The reaction NH2* → NH* + H* (decomposition of an adsorbed fragment; the group's H moves to a surface Ge atom that is three or more bonds from its site, and its N atom bonds to a surface Ge atom that is bonded to its site) at the two atoms of one dimer (Ge-NH2 and Ge-H) on Ge(001)-(2×1), bare except at the reaction site (2.56 nm² cell) was studied in rev-vdW-DF2//r²SCAN+rVV10 (remark: r2SCAN+rVV10 missed its lab check on barriers), where its barrier height equals 1.73 eV and its backward barrier from an intermediate equals 1.23 eV.

The reaction O-Ta(NMe2)4* + NH3 → O-Ta(NH2)(NMe2)3* + HNMe2 (co-reactant's ligand exchange; following O-H* + Ta(NMe2)5 → O-Ta(NMe2)4* + HNMe2; the grafted Ta is bonded to one O of the surface) on α-cristobalite SiO2(101) surface with a single-silanol density of 4.9 nm⁻² (1.63 nm² cell) was studied in ωB97M-V//r²SCAN+rVV10 (remark: r2SCAN+rVV10 missed its lab check on barriers; a barrierless path may exist; a lower path may exist; the saddle may be that of another motion), where its transition-state energy relative to the adsorbed state equals 0.48 eV, its transition-state energy relative to the separated reactants equals -0.12 eV, its backward barrier from an intermediate equals 0.83 eV and its energetic span of the reaction path, desorption included (largest rise from any state to a later one) equals 1.20 eV.

The reaction GeH4(g) → GeH3* + H* (dissociative adsorption) at two top atoms that face each other across a trough (bare Si and bare Si) on H-terminated Si(110) except at the reaction site (1.25 nm² cell) was studied in HSE06-D3(BJ)//r²SCAN+rVV10 (remark: r2SCAN+rVV10 missed its lab check on barriers; a barrierless path may exist; the saddle may be that of another motion), where its transition-state energy relative to the adsorbed state equals 0.03 eV, its transition-state energy relative to the separated reactants equals -0.22 eV, its activation energy for the back reaction equals 2.43 eV and its overall barrier height, largest energy difference between any state and a later, higher one equals 0.03 eV.

The etch step (*N)SiF3 + HF(g) + H2O(g) → *NH + H2O(g) + SiF4(g) (HF breaking the last Si-N back bond, with H2O as the proton's relay; once the site has reacted with 2 HF) on a-Si3N4 with 4.3 NH2/nm² and 4.3 NH/nm² (at the Si that starts bonded to F at 1.58, F at 1.58, F at 1.58 and N at 1.67 Å, whose 1.67 Å bond breaks, 1.16 nm² cell) was studied in RPBE//r²SCAN+rVV10 (remark: r2SCAN+rVV10 missed its lab check on barriers; a proton is already shared or passed in the adsorbed state; its edge-sharing tetrahedra may be unusually reactive; one patch of a glass that a learned potential made; one site of one small amorphous model; the surface is metastable, as it has a lower form), where its intrinsic activation barrier (referenced to the adsorbed reactants) equals 1.71 eV.